At the HSE06+D3 level, C4H6N2Se4 [P-1] (under 1 GPa) shows a calculated smallest direct gap of 1.549 eV.